* Ge2SSe3 [C2], -1.2% biaxial strain in the (001) plane: DFT (r2SCAN) volume 27 Å3/atom
* PdNiSi2 [Pmn21]: DFT (r2SCAN) N(E) within ~0.2 eV of EF 0.276 states/eV per atom